Calculated properties

excess chlorine atom in a-Ru70Ta30, in one cell, at the highest saddle of the easiest endless path, with nearby atoms Ru 2.29, Ru 2.37, Ta 2.38, Ta 2.42, Ru 2.48, Ru 2.68, Ta 3.01 Å away by r2SCAN (remark: a learned potential made the glass) → Cl imaginary frequency, lowest of 3 modes, frozen-host approximation 83 cm⁻¹, Cl local vibrational mode (LVM) frequency (middle of three, fixed host) 265 cm⁻¹, highest of the three Cl vibrational frequencies with host atoms fixed 357 cm⁻¹